DFT results

| Formula | Symmetry | Theory | Remark | Result |
|---|---|---|---|---|
| orthorhombic Cu3Sc4Te8 (copper scandium telluride) | Imm2, orthorhombic | r²SCAN+rVV10 | - | Te 5p orbital occupancy per atom 4.7; occupied Te 5p band centre relative to EF -2.49 eV |
| monoclinic Y2PtGa3 intermetallic | Cm, monoclinic | r2SCAN | - | spectral extent of optical hyperbolicity 0.00 eV; mean imaginary part of the interband dielectric function from 800 to 2500 nm 33 |
| monoclinic Tl2Cu2NpS4 (thallium copper neptunium sulfide) | C2/m, monoclinic | r2SCAN | - | electron effective mass along b 2.4 m_0; electron m* at 28° relative to [101] 3.1 m_0; electron m* at 7° relative to [10−1] 8.1 m_0 |
| orthorhombic YDyS2Br2 | Pmm2, orthorhombic | r²SCAN+rVV10 | - | volume 29 Å^3/atom |
| tetragonal BaPdAgGe2 (barium palladium silver germanide) | I-4m2, tetragonal | r2SCAN | metallic, and in good metals electrons carry most of the heat | Pugh ratio (K/G) 2.34; compressional wave velocity 3.92 km s⁻¹; shear wave velocity 2.04 km s⁻¹; average acoustic velocity 2.29 km s⁻¹; T_Debye 243 K; lower limit of lattice thermal conductivity 0.57 W/mK |
| tetragonal PaMo4O12 (protactinium molybdenum oxide) | I4/mmm, tetragonal | r²SCAN+U | - | net spin moment 0.3 μ_B/atom |
| trigonal HoGdO2Se | P3m1, trigonal | r2SCAN | - | Gd 5d orbital occupancy per atom 1.4; band center ε_5d − E_VBM of occupied Gd states -3.44 eV; Gd 4f orbital occupancy per atom 7.1; band center ε_4f − E_VBM of occupied Gd states -3.81 eV; Ho 5d orbital occupancy per atom 1.4; band center ε_5d − E_VBM of occupied Ho states -3.44 eV |
| Rb2MnCl5 | I4mm | r²SCAN+U+rVV10 shifted to the HSE06 gap | - | index of refraction at 589 nm for light polarized perpendicular to the c-axis 2.26; refractive index along the c axis at 589 nm 1.89 |